Within TM, a (100) slab of tetragonal C₄Ta₃Ti (space group I4/mmm, tetragonal) (11.0 Å film) is found to have a density of states within about 0.2 eV of the Fermi level of 0.411 states/eV per atom. A neutral N vacancy in AlHf₂N MAX phase (space group P6₃/mmc, hexagonal) (32-atom cell) was studied in r²SCAN+SOC, where its density of states within about 0.4 eV of the Fermi level equals 0.427 states/eV per atom. A (101̄0) slab of hexagonal CuInSc (space group P6̄2m, hexagonal) (6.3 Å film) was studied in LDA, where its density of states within about 0.2 eV of the Fermi level equals 0.990 states/eV per atom. Within PBEsol, monoclinic Ba₃N₆Sr₃Ta₂ (space group Pm, monoclinic) is found to have a volume of 21.6 Å³/atom. Within LDA, a neutral Ge vacancy (site 3 of 4) in tetragonal Ge₇Si (space group P4̄m2, tetragonal) (32-atom cell, Si-rich) (remark: doubtful: it includes the strain energy of another functional's geometry) is found to have a formation energy of 2.80 eV. Within PBEsol, the (110) surface of IrRhCoAl3 (space group P4mm) (8.3 Å film) is found to have a net magnetic moment of 0.05 μB/atom. Li substituting for Mg in orthorhombic AuCuMgO₄ (space group Imma, orthorhombic) (1 in 4) was studied in r2SCAN, where its substitution energy equals 2.88 eV. Ni substituting for Pd in hexagonal As₂La₂Pd (space group P6₃/mmc, hexagonal) (1 in 6) was studied in HSE06, where its substitution energy equals 0.83 eV. Within EV93, triclinic MoS₂Se₂Sn (space group P1, triclinic) is found to have a density of states within about 0.4 eV of the Fermi level of 0.363 states/eV per atom. In substituting for Ti (site 1 of 2) in trigonal C₄HfSiTi₂ (space group P3m1, trigonal) (1 in 8) was studied in LDA (remark: doubtful: it includes the strain energy of another functional's geometry), where its substitution energy equals 3.71 eV. Within r2SCAN, Zn substituting for Mn (4-fold site) in Mn5NiS8 (space group I-4m2) (1 in 10) is found to have a density of states within about 0.4 eV of the Fermi level of 0.381 states/eV per atom, a spin polarisation near the Fermi level of 95.59 %, a net spin moment of the cell of 23 μB and a largest spin moment on one atom of 4.044 μB. A slab cut parallel to the (100) plane of AgPt₂Zn₂ (about 7 Å thick (on the ordered crystal's own axes)) was studied in HSE06, where its calculated band gap equals 0.00 eV. Within HISS, a (001) slab of orthorhombic Mn₅Nb₆Ru (space group Immm, orthorhombic) (12.9 Å film) (remark: doubtful: it includes the strain energy of another functional's geometry) is found to have a surface energy of 3.61 J/m2. Within PET-OMat-S+D3(BJ) (machine-learned potential), a two-dimensional structure of trigonal S₆Sn₂Te (space group P3̄1m, trigonal) (1 layer) is found to have a cleavage energy of 0.31 J/m2. S substituting for O (site 4 of 6) in triclinic MnO₂Rb (space group P1̄, triclinic) (1 in 12) was studied in r2SCAN (remark: not the ground state), where its net spin moment of the cell equals 24 μB and its largest spin moment on one atom equals 3.381 μB. Within HSEsol, a (110) slab of tetragonal Pt₅Ru (space group P4/mmm, tetragonal) (7.7 Å film) is found to have a work function of 5.72 eV.